Calculated properties

| Crystal | Symmetry | System | Method | Remark | Result | measured |
|---|---|---|---|---|---|---|
| CaAuZn3 | I4mm | - | HSE12s | - | electronic DOS in a window of about ±0.2 eV centered on the Fermi energy 0.423 states/eV per atom | - |
| CuZr2 | C2/m | - | optB86b-vdW | - | electronic DOS in a window of about ±0.2 eV centered on the Fermi energy 1.022 states/eV per atom | - |
| TaCuAl2 | P4/mmm | on the lattice of TaCuGa2 | DFT (PBEsol) | - | electronic DOS in a window of about ±0.2 eV centered on the Fermi energy 0.259 states/eV per atom; mean magnitude of the group velocity on the Fermi surface 6.412 10⁵ m/s | - |
| AuZn | P-6m2 | - | r2SCAN meta-GGA | - | electronic DOS in a window of about ±0.2 eV centered on the Fermi energy 0.363 states/eV per atom | - |
| TaW2Mo | C2/m | - | HSE06 hybrid DFT | - | electronic DOS in a window of about ±0.2 eV centered on the Fermi energy 0.290 states/eV per atom; mean magnitude of the group velocity on the Fermi surface 8.846 10⁵ m/s | - |
| Ba2MgCd3Ge4 | C222 | - | DFT (PBEsol) | doubtful | electronic DOS in a window of about ±0.2 eV centered on the Fermi energy 0.390 states/eV per atom | - |
| SrMgZrPt2 | I-4m2 | - | vdW-DF2 | - | electronic DOS in a window of about ±0.2 eV centered on the Fermi energy 0.741 states/eV per atom; Voigt–Reuss–Hill shear modulus 22.38 GPa; E_VRH 60.33 GPa; elastic tensor component C11 91.99 GPa; elastic tensor component C12 53.73 GPa; elastic tensor component C13 51.72 GPa | - |
| MgLaAg2Ga2 | P-3m1 | - | AM05 | - | electronic DOS in a window of about ±0.2 eV centered on the Fermi energy 0.585 states/eV per atom | - |
| AuCdCuZn | F-43m | - | HSEsol | - | electronic DOS in a window of about ±0.2 eV centered on the Fermi energy 0.212 states/eV per atom; mean magnitude of the group velocity on the Fermi surface 16.11 10⁵ m/s | - |
| AgY2ScC | P4/mmm | on the lattice of MgY2ScC | OFR2 | - | electronic DOS in a window of about ±0.2 eV centered on the Fermi energy 1.142 states/eV per atom | - |
| LuCo2Ge2 | I4/mmm | -3% uniaxial strain along [001] | r2SCAN meta-GGA | - | electronic DOS in a window of about ±0.2 eV centered on the Fermi energy 0.591 states/eV per atom; strain energy 7.906 meV atom⁻¹; uniaxial stress (tension positive) -5.253 GPa | - |
| LaNi4Sn | Cmmm | - | DFT (PBEsol) | - | electronic DOS in a window of about ±0.2 eV centered on the Fermi energy 0.753 states/eV per atom; Voigt–Reuss–Hill shear modulus 55.81 GPa; E_VRH 147.5 GPa; VRH Poisson's ratio 0.322; aggregate compressional wave velocity V_P 4.915 km s⁻¹; isotropic aggregate V_S 2.520 km s⁻¹ | - |
| AuSnSb | P3m1 | - | DFT (PBEsol) | - | electronic DOS in a window of about ±0.2 eV centered on the Fermi energy 0.442 states/eV per atom; mean magnitude of the group velocity on the Fermi surface 11.12 10⁵ m/s | - |
| Ge3SeS5 | R3 | on the lattice of Pt3SeS5 | MS2 | - | electronic DOS in a window of about ±0.2 eV centered on the Fermi energy 0.071 states/eV per atom | - |
| Co3PdC | Pm-3m | - | HSE06 hybrid DFT | - | electronic DOS in a window of about ±0.2 eV centered on the Fermi energy 0.342 states/eV per atom; spin polarization around the Fermi energy -44.19 %; largest atomic spin magnetic moment 2.107 Bohr magnetons | - |
| GaWCN | P3m1 | on the lattice of AlWCN | DFT (PBEsol) | - | electronic DOS in a window of about ±0.2 eV centered on the Fermi energy 0.235 states/eV per atom; mean magnitude of the group velocity on the Fermi surface 4.572 10⁵ m/s; Drude ħω_p (rms average over x, y and z) 3.476 eV; Drude ħω_p (ab-plane component) 3.344 eV; c-axis Drude plasma frequency 3.724 eV; orientation-averaged ρλ product 20.91 10⁻¹⁶ Ω m² | - |
| Eu2Cu2In | Immm | - | HSE06 hybrid DFT | - | electronic DOS in a window of about ±0.2 eV centered on the Fermi energy 0.442 states/eV per atom; spin polarization around the Fermi energy -9.80 %; largest atomic spin magnetic moment 7.006 Bohr magnetons | - |
| SrNi2As2 | I4/mmm | -1.5% biaxial strain in the (100) plane | HSE06 hybrid DFT | - | electronic DOS in a window of about ±0.2 eV centered on the Fermi energy 0.355 states/eV per atom; strain energy 4.399 meV atom⁻¹; mean in-plane stress (negative in compression) -2.667 GPa | - |
| PbZnSnTe3 | Imm2 | on the lattice of PbCdSnTe3 | r2SCAN meta-GGA | - | electronic DOS in a window of about ±0.2 eV centered on the Fermi energy 0.096 states/eV per atom | - |
| TiPdGe | P-6m2 | - | r2SCAN meta-GGA | - | electronic DOS in a window of about ±0.2 eV centered on the Fermi energy 0.441 states/eV per atom; mean magnitude of the group velocity on the Fermi surface 4.093 10⁵ m/s; Drude ħω_p (rms average over x, y and z) 3.763 eV; Drude ħω_p (ab-plane component) 2.710 eV; c-axis Drude plasma frequency 5.271 eV; orientation-averaged ρλ product 17.28 10⁻¹⁶ Ω m² | - |
| Mn2FeAl | P4/mmm | on the lattice of Mn2FeGa | PBEsol+SOC | - | electronic DOS in a window of about ±0.2 eV centered on the Fermi energy 0.813 states/eV per atom; largest atomic spin magnetic moment 1.885 Bohr magnetons; highest atom-resolved orbital moment m_L in absolute value 0.038 Bohr magnetons | - |
| Ta2PtPd | Amm2 | - | optB88-vdW | - | electronic DOS in a window of about ±0.2 eV centered on the Fermi energy 1.037 states/eV per atom; mean magnitude of the group velocity on the Fermi surface 3.264 10⁵ m/s | - |
| Si3Ge | Fm-3m | on the lattice of Ga3Ge | vdW-DF-cx | doubtful: the k-mesh, or the interpolation on it, may be too coarse | electronic DOS in a window of about ±0.2 eV centered on the Fermi energy 0.490 states/eV per atom; mean magnitude of the group velocity on the Fermi surface 12.88 10⁵ m/s | - |
| 1T-MnSe2 | P-3m1 | - | LAK | - | electronic DOS in a window of about ±0.2 eV centered on the Fermi energy 0.259 states/eV per atom; mean magnitude of the group velocity on the Fermi surface 4.308 10⁵ m/s; spin polarization around the Fermi energy 83.68 %; largest atomic spin magnetic moment 3.479 Bohr magnetons | MnSe2 (pyrite, Pa-3): ordered moment = 5 μB (for Mn) |
| NbRh | P2/m | at 9 GPa | HSE06 hybrid DFT | - | electronic DOS in a window of about ±0.2 eV centered on the Fermi energy 0.765 states/eV per atom | - |
| Mo3W5 | C2 | on the lattice of Nb3W5 | r2SCAN meta-GGA | - | electronic DOS in a window of about ±0.2 eV centered on the Fermi energy 0.474 states/eV per atom | - |
| Zr5RuAl4 | P4/mmm | - | rev-vdW-DF2 | - | electronic DOS in a window of about ±0.2 eV centered on the Fermi energy 0.733 states/eV per atom | - |
| HfNbCu | P4/nmm | - | MS-PBEl | - | electronic DOS in a window of about ±0.2 eV centered on the Fermi energy 0.794 states/eV per atom | - |
| Zr3CdC | Pm-3m | - | DFT (PBEsol) | - | electronic DOS in a window of about ±0.2 eV centered on the Fermi energy 0.530 states/eV per atom; Drude ħω_p (rms average over x, y and z) 3.688 eV; orientation-averaged ρλ product 15.95 10⁻¹⁶ Ω m² | - |
| Pd5Ni | P4/mmm | - | HSE06 hybrid DFT | doubtful: the run may have ended in a false, metastable or unconverged electronic or spin state | electronic DOS in a window of about ±0.2 eV centered on the Fermi energy 0.467 states/eV per atom; spin polarization around the Fermi energy -62.26 %; largest atomic spin magnetic moment 1.395 Bohr magnetons | - |
| VNi5 | P-62m | - | HSE06 hybrid DFT | - | electronic DOS in a window of about ±0.2 eV centered on the Fermi energy 0.672 states/eV per atom | - |
| Sb3Se2 | R-3m | -3.6% biaxial strain in the (0001) plane | DFT-LDA | - | electronic DOS in a window of about ±0.2 eV centered on the Fermi energy 0.526 states/eV per atom; mean in-plane stress (negative in compression) -2.660 GPa | - |